{"compound": "CsCrVI₆", "space_group": "P312", "method": "r2SCAN+U+rVV10", "average Bader volume per Cs atom [Å^3]": 40.4, "average Bader volume per Cr atom [Å^3]": 11.8, "average Bader volume per V atom [Å^3]": 13.1, "average Bader volume per I atom [Å^3]": 46.7}
{"compound": "WMo₃Te₂Se₆", "space_group": "P6̄m2", "method": "r2SCAN+rVV10", "average Bader volume per W atom [Å^3]": 15.9, "average Bader volume per Mo atom [Å^3]": 14.1, "average Bader volume per Te atom [Å^3]": 27.7, "average Bader volume per Se atom [Å^3]": 24.7}
{"compound": "ScCrRh₄In₂", "space_group": "P4/mmm", "method": "DFT-r2SCAN", "average Bader volume per Sc atom [Å^3]": 9.8, "average Bader volume per Cr atom [Å^3]": 10.9, "average Bader volume per Rh atom [Å^3]": 18.8, "average Bader volume per In atom [Å^3]": 15.2}
{"compound": "V4Mo4Cr", "space_group": "I4/mmm", "method": "DFT-r2SCAN", "average Bader volume per V atom [Å^3]": 11.4, "average Bader volume per Mo atom [Å^3]": 17.0, "average Bader volume per Cr atom [Å^3]": 13.8}
{"compound": "Ta₁₀Nb", "space_group": "C2/m", "method": "DFT-r2SCAN", "average Bader volume per Ta atom [Å^3]": 18.2, "average Bader volume per Nb atom [Å^3]": 17.0}
{"compound": "SrMg₂In", "space_group": "Cmcm", "method": "DFT-r2SCAN", "average Bader volume per Sr atom [Å^3]": 23.1, "average Bader volume per Mg atom [Å^3]": 19.4, "average Bader volume per In atom [Å^3]": 57.0}
{"compound": "Ho", "space_group": "R3̄m", "method": "DFT-r2SCAN", "average Bader volume per Ho atom [Å^3]": 31.3}
{"compound": "Y2ScAl2", "space_group": "Immm", "method": "DFT-r2SCAN", "average Bader volume per Y atom [Å^3]": 19.3, "average Bader volume per Sc atom [Å^3]": 17.1, "average Bader volume per Al atom [Å^3]": 35.5}
{"compound": "MnFeRu₂", "space_group": "P4/mmm", "method": "DFT-r2SCAN", "average Bader volume per Mn atom [Å^3]": 9.9, "average Bader volume per Fe atom [Å^3]": 10.3, "average Bader volume per Ru atom [Å^3]": 16.3}
{"compound": "BaAu₄In₂Ga", "space_group": "R3̄m", "method": "DFT-r2SCAN", "average Bader volume per Ba atom [Å^3]": 28.0, "average Bader volume per Au atom [Å^3]": 25.7, "average Bader volume per In atom [Å^3]": 21.0, "average Bader volume per Ga atom [Å^3]": 13.3}
{"compound": "PtSn₅", "space_group": "I4/mcm", "method": "DFT-r2SCAN", "average Bader volume per Pt atom [Å^3]": 23.1, "average Bader volume per Sn atom [Å^3]": 26.1}
{"compound": "SrRu₂BP", "space_group": "I4mm", "method": "DFT-r2SCAN", "average Bader volume per Sr atom [Å^3]": 18.7, "average Bader volume per Ru atom [Å^3]": 18.0, "average Bader volume per B atom [Å^3]": 12.2, "average Bader volume per P atom [Å^3]": 19.9}
{"compound": "Sc₂Ni₃Al", "space_group": "P6₃/mmc", "method": "DFT-r2SCAN", "average Bader volume per Sc atom [Å^3]": 11.0, "average Bader volume per Ni atom [Å^3]": 18.0, "average Bader volume per Al atom [Å^3]": 9.7}
{"compound": "olivine Mg₂SiO₄", "method": "DFT-r2SCAN", "average Bader volume per Mg atom [Å^3]": 4.7, "average Bader volume per Si atom [Å^3]": 2.8, "average Bader volume per O atom [Å^3]": 15.0}
{"compound": "Sc₂S", "space_group": "Pnma", "method": "DFT-r2SCAN", "average Bader volume per Sc atom [Å^3]": 15.6, "average Bader volume per S atom [Å^3]": 24.7}
{"compound": "AuPO₄", "space_group": "I4̄", "method": "DFT-r2SCAN", "average Bader volume per Au atom [Å^3]": 18.8, "average Bader volume per P atom [Å^3]": 2.9, "average Bader volume per O atom [Å^3]": 13.3}